Simulation summary

MnGa2 [P6/mmm] was studied in r²SCAN, where its near-Fermi-level density of states (DOS, window half-width ≈ 0.4 eV) equals 0.419 states/eV per atom and its highest Gamma-point phonon wavenumber of the calculated cell equals 242.7 cm^-1.

Within TPSS, HfW4VN6 [P3m1] (remark: not the ground state; doubtful) is found to have a near-Fermi-level density of states (DOS, window half-width ≈ 0.4 eV) of 0.593 states/eV per atom.

Sr2SnGe2 [P2/m] was studied in HSE, where its near-Fermi-level density of states (DOS, window half-width ≈ 0.4 eV) equals 0.298 states/eV per atom.

Within GGA-PBEsol, WMo2AlC2 [P63/mmc] is found to have a near-Fermi-level density of states (DOS, window half-width ≈ 0.4 eV) of 0.646 states/eV per atom, a polycrystalline shear modulus in the Voigt-Reuss-Hill approximation of 114.3 GPa, a polycrystalline Young's modulus (Hill) of 295.9 GPa, an elastic stiffness coefficient c11 of 399.6 GPa, an elastic stiffness coefficient c12 of 169.0 GPa and an elastic stiffness coefficient c13 of 159.7 GPa.

Within HISS, Zr3Ti2Ag [P4/mmm] is found to have a near-Fermi-level density of states (DOS, window half-width ≈ 0.4 eV) of 0.766 states/eV per atom.

Within r²SCAN, MnPt [Pmma] is found to have a near-Fermi-level density of states (DOS, window half-width ≈ 0.4 eV) of 0.370 states/eV per atom, a highest Gamma-point phonon wavenumber of the calculated cell of 230.8 cm^-1 and a maximum site-projected spin moment of 4.158 μB. Experiment gives MnPt (P4/mmm) an ordered moment of 4.3 μB (for Mn, atomically ordered).

Within r²SCAN, Nb2Ga5Pd [C222] is found to have a near-Fermi-level density of states (DOS, window half-width ≈ 0.4 eV) of 0.478 states/eV per atom, a highest Gamma-point phonon wavenumber of the calculated cell of 274.6 cm^-1 and an energy of mixing ΔE_mix (reference states: NbPd3 and NbGa3, both in space group I4/mmm) of 15.26 meV atom⁻¹.

Cu2VTe3S [Cm] was studied in HSE06+D3(BJ), where its near-Fermi-level density of states (DOS, window half-width ≈ 0.4 eV) equals 0.343 states/eV per atom and its energy of mixing ΔE_mix (reference states: Cu2VS4 and Cu2VTe4, both in space group P-42m) equals -22.26 meV atom⁻¹.

Co4HfV3 [Im-3m] was studied in TPSS, where its near-Fermi-level density of states (DOS, window half-width ≈ 0.4 eV) equals 0.952 states/eV per atom, its spin polarization P close to the Fermi level equals 71.67 % and its maximum site-projected spin moment equals 1.190 μB.

CsCl-type PdCu was studied in rMS-RPBEl, where its near-Fermi-level density of states (DOS, window half-width ≈ 0.4 eV) equals 1.165 states/eV per atom.

Within revTPSS, SrY2Al9 [R-3m] is found to have a near-Fermi-level density of states (DOS, window half-width ≈ 0.4 eV) of 0.460 states/eV per atom.

Within DFT-LDA, NiAs-type PtBi [P63/mmc] is found to have a near-Fermi-level density of states (DOS, window half-width ≈ 0.4 eV) of 0.484 states/eV per atom.